complex of IrCl2 with SiCl4 produced in the gas-phase abstraction reaction between IrCl3 and SiCl3, multiplicity = 4 by r2SCAN-D4//ωB97X-D3(BJ) (remark: not checked against measurements; strong spin-orbit coupling is left out) → enthalpy at 298 K relative to the separated reactants -193.1 kJ/mol
the product complex of the gas-phase ligand exchange RuF5 + Al(C2H5)3 → Ru(C2H5)F4 + Al(C2H5)2F, quartet by PW6B95-D3(BJ)//ωB97X-D3(BJ) (ωB97X-V for some structures) (remark: not checked against measurements) → enthalpy at 298 K relative to the separated reactants -531.2 kJ/mol
product complex of the gas-phase protolysis Ir(MeCp)(chd) + HBr → Ir(chd)Br + MeCpH, singlet; MeCpH: 1-methylcyclopentadiene, chd: 1,3-cyclohexadiene by r2SCAN-D4//ωB97X-D3(BJ) (remark: not checked against measurements) → enthalpy at 298 K relative to the separated reactants -52.1 kJ/mol
intermediate species in the vapor-phase ligand exchange of GaHF2 with BH3 producing GaH2F and BH2F, singlet state, after bond formation but before bond cleavage by PW6B95-D3(BJ)//ωB97X-D3(BJ) (remark: not checked against measurements) → enthalpy at 298 K relative to the separated reactants -107.0 kJ/mol
an intermediate of the gas-phase ligand exchange Ru(CH3)2Cl2 + Al(CH3)3 → Ru(CH3)3Cl + Al(CH3)2Cl, triplet, with both the old and the new bonds by PBE0-D3(BJ)//ωB97X-D3(BJ) (remark: not checked against measurements) → enthalpy at 298 K relative to the separated reactants -84.9 kJ/mol
product complex of the gas-phase protolysis Sc(Me-amd)Cp2 + HCl → ScCp2Cl + HMe-amd, singlet; HMe-amd: N,N'-dimethylacetamidine, Me-amd: N,N'-dimethylacetamidinate by r2SCAN-D4//ωB97X-D3(BJ) (remark: not checked against measurements) → enthalpy at 298 K relative to the separated reactants -136.1 kJ/mol
product complex of the gas-phase protolysis Rh(EtCp)(chd) + HCl → Rh(chd)Cl + EtCpH, singlet; EtCpH: 1-ethylcyclopentadiene, chd: 1,3-cyclohexadiene by ωB97M-V//ωB97X-D3(BJ) (remark: not checked against measurements) → enthalpy at 298 K relative to the separated reactants -12.8 kJ/mol
an intermediate of the gas-phase insertion ZrCl4 + SiHCl → Zr(SiHCl2)Cl3, singlet, with both the old and the new bonds, off the path by PBE0-D3(BJ)//ωB97X-D3(BJ) (remark: not checked against measurements) → enthalpy at 298 K relative to the separated reactants -109.3 kJ/mol
reactant-side complex (gas-phase ligand exchange, IrH2F4 + SiH4 → IrH3F3 + SiH3F), doublet state by r2SCAN-D4//ωB97X-D3(BJ) (remark: not checked against measurements; a species has a lower, rearranged form; strong spin-orbit coupling is left out) → enthalpy at 298 K relative to the separated reactants 49.5 kJ/mol
an intermediate of the gas-phase reaction Ru(C2H5)Cp(CO)2 + HOSiH2OSiH2OH → Ru(OSiH2OSiH2OH)Cp(CO)2 + C2H6, singlet, whose only reacting bonds are the old Ru-C and the old H-O and the new H-C; path: proton relay through the neighboring OH; second reactant: a molecular model of a pair of neighbouring silanols; surface modeled: silica by ωB97M-V//ωB97X-D3(BJ) (remark: not checked against measurements) → enthalpy at 298 K relative to the separated reactants 107.7 kJ/mol
the reactant complex of the gas-phase protolysis Co(acac)2 + CH3CH(CH3)OH → Co(CH3CH(CH3)O)(acac) + Hacac, quartet; Hacac: acetylacetone (enol), acac: acetylacetonate by PW6B95-D3(BJ)//ωB97X-D3(BJ) (remark: not checked against measurements) → enthalpy at 298 K relative to the separated reactants -30.6 kJ/mol
reactant adduct of the vapor-phase abstraction step Ti(CH3)Cl3 + CH3 → Ti(CH3)Cl2 + CH3Cl, doublet state by ωB97M-V//ωB97X-D3(BJ) (remark: not checked against measurements) → enthalpy at 298 K relative to the separated reactants -8.5 kJ/mol